Calculations on Ca3Pb (space group Pm-3m) with r²SCAN yield an E_form of -0.49 eV/atom. Calculations on CdMgTe2 (space group I-42d) with GGA-PBE (remark: doubtful: it includes the strain energy of another functional's geometry) yield an E_form of -0.64 eV/atom.